| Crystal | Symmetry | Case | Functional | Remark | Result |
|---|---|---|---|---|---|
| Pd9NiSn2 | P4/mmm | Pb substituting for Sn, 1 in 4 | hybrid DFT (HSE06) | doubtful: it includes the strain energy of another functional's geometry | substitution energy E<sub>sub</sub> -1.23 eV |
| Cu<sub>2</sub>PdSe<sub>4</sub> | Imma | neutral Se vacancy (V<sub>Se</sub>) (next to 3 Cu and 1 Pd), 28-atom cell, from the pure elements | PET-OMAD-S (machine-learned potential) | - | defect formation energy 0.95 eV |
| AgBO2 | C2/m | Si substituting for B, 1 in 8 | LAK | doubtful: it includes the strain energy of another functional's geometry | substitution energy E<sub>sub</sub> 0.93 eV |
| In<sub>3</sub>PSb<sub>2</sub> | P3m1 | neutral In vacancy (V<sub>In</sub>) (site 5 of 6), 36-atom cell, from the pure elements | DFT (PBEsol) | doubtful | defect formation energy 2.22 eV |
| Ruddlesden-Popper strontium orthotitanate | - | (1 0 0) slab, 9.7 Å film | DFT (PBEsol) | - | surface energy σ 1.08 J/m2 |
| AlAu | P4/nmm | neutral Al vacancy (V<sub>Al</sub>), 32-atom cell | hybrid DFT (HSE06) | - | N(E) within ~0.4 eV of E<sub>F</sub> 0.188 states/eV per atom |
| Al<sub>2</sub>InY<sub>5</sub> | Fmmm | neutral Y vacancy (V<sub>Y</sub>) (9-fold site), 32-atom cell | DFT (LDA) | - | N(E) within ~0.4 eV of E<sub>F</sub> 1.150 states/eV per atom |
| Cu<sub>5</sub>Co<sub>2</sub> | I4/mmm | - | DFT (PBEsol) | without LO-TO splitting | highest optical phonon frequency at Γ 282 cm⁻¹ |
| C2Sn5Pb | Pmm2 | - | OFR2 | - | N(E) within ~0.4 eV of E<sub>F</sub> 0.374 states/eV per atom |
| Al<sub>6</sub>WNb | C2/m | neutral interstitial C (C<sub>i</sub>), 24-atom cell | optB88-vdW | - | N(E) within ~0.4 eV of E<sub>F</sub> 0.378 states/eV per atom |
| Cu<sub>6</sub>MgO<sub>8</sub> | Fm-3m | neutral Cu vacancy (V<sub>Cu</sub>), 30-atom cell, from the pure elements | DFT (PBEsol) | - | defect formation energy 2.58 eV |
| CaTi2Ir2 | I4/mmm | (100) surface, 8.4 Å film | hybrid DFT (HSE06) | doubtful: it includes the strain energy of another functional's geometry | surface energy σ 1.71 J/m2 |
| LaRh2 | P63/mmc | (10-10) surface, 13.9 Å film | DFT (r2SCAN) | - | surface energy σ 1.49 J/m2 |
| ReRb<sub>2</sub>I<sub>6</sub> | Fm-3m | - | hybrid DFT (HSE06) | not the ground state | net spin moment 0.33 μB/atom |
| GaSeTe | P1 | - | DFT (r2SCAN) | - | electron effective mass 0.36 m₀ |
| CuRb<sub>5</sub>O<sub>2</sub>Te | P4/mmm | - | BEEF-vdW | - | computed VBM–CBM gap 0.72 eV |